DFT results

Crystal & Case & Method & Remark & log10 of the site-normalised net rate (s⁻¹) at 150 °C, parallel reactions not considered & log10 of the site-normalised net rate (s⁻¹) at 250 °C, parallel reactions not considered & log10 of the site-normalised net rate (s⁻¹) at 350 °C, parallel reactions not considered \\
\hline
amorphous HfO2 with 6.7 OH per nm² & reaction Hf(NMe2)4 → HfC8H24N4(H)* (in which the surface's O-H bond parts, with what it took from the surface in brackets; Hf(NMe2)4 = tetrakis(dimethylamido)hafnium) at a full inhibitor layer of FC6H4NH2 (bound by FC6H4NH2 + OH* → C6H5NF* + H2O; 3.3 per nm²), 1.19 nm² cell, gas at 10 Pa & transition-state theory on ωB97M-V//r²SCAN+rVV10 & not checked against measurements; one patch of a glass that a learned potential made; the product can fall back, so it assumes a further step that takes 1 s; with estimated vibrations & -12.4 & -14.0 & -15.1 \\
amorphous SiO2 with 4.1 OH per 100 Å² of surface & reaction Mo(MeCp)(CO)2(NO) → Mo(MeCp)(CO)(NO)* + CO (Mo(MeCp)(CO)2(NO) = dicarbonyl(methylcyclopentadienyl)(nitrosyl)molybdenum) at a full inhibitor layer of (dimethylamino)trimethylsilane (bound by SiMe3(NMe2) + H* → SiC3H9* + C2H7N; 2.8 per nm²), 1.45 nm² supercell, gas pressure 10 Pa & transition-state theory on r²SCAN+rVV10 & not checked against measurements; one patch of a glass that a learned potential made; the slab has a lower form; with estimated vibrations & -24.1 & -19.9 & -17.0 \\
bare tungsten(110) & reaction [C4H9S]* + Ru(tmm)(CO)3 → [C4H9S]Ru(tmm)(CO)2* + CO (Ru(tmm)(CO)3 = tricarbonyl(trimethylenemethane)ruthenium) at a full inhibitor layer of butanethiol (bound by BuSH → C4H9S* + ½ H2; 6.1 per nm²), 1.48 nm² supercell, gas pressure 10 Pa & transition-state theory on r²SCAN+rVV10 & not checked against measurements; from a constrained structure, not a true saddle; the final products' energy is unknown; with estimated vibrations & -97.5 & -79.5 & -67.3 \\
bare copper(111) & reaction Ta(NtBu)(NMe2)3 → C10H26N4Ta* + H* (by C-H scission; Ta(NtBu)(NMe2)3 = (tert-butylimido)tris(dimethylamido)tantalum) at a full inhibitor layer of butanethiol (bound by BuSH → C4H9S* + ½ H2; 6.1 per nm²), less one molecule per cell,, 1.48 nm² supercell, gas pressure 10 Pa & transition-state theory on r²SCAN+rVV10 & not checked against measurements; a product has no bond to the surface, and might desorb; a surface atom is drawn up, over an unknown barrier; an unconfirmed saddle; assumes that the H is carried off; its electronic state is in doubt; with estimated vibrations & -32.4 & -27.2 & -23.6 \\
clean TiN(100) & reaction [C6H6N]* + GaMe3 → Me* + [C6H6N]GaMe2 (GaMe3 = trimethylgallium) at a full inhibitor layer of aniline (bound by aniline → C6H6N* + ½ H2; 4.5 per nm²), less one molecule per cell,, 1.78 nm² supercell, gas pressure 10 Pa & transition-state theory on optB88-vdW//r²SCAN+rVV10 & not checked against measurements; with estimated vibrations & -12.0 & -8.7 & -6.4 \\
bare ruthenium(0001) & reaction [C6H6N]* + HfCp2Me2 → Me* + [C6H6N]Hf(C5H5)2Me* (HfCp2Me2 = bis(cyclopentadienyl)dimethylhafnium) at a full inhibitor layer of aniline (bound by aniline → C6H6N* + ½ H2; 1.9 per nm²), less one molecule per cell,, 1.57 nm² supercell, gas pressure 10 Pa & transition-state theory on rev-vdW-DF2//r²SCAN+rVV10 & not checked against measurements; from a constrained structure, not a true saddle; the product can fall back, so it assumes a further step that takes 1 s; with estimated vibrations & 3.0 & 1.2 & -1.3 \\